At the PBEsol+SOC level, Pr2Pt2In (P4/mbm) shows a total magnetic moment per atom of 0.80 μB/atom.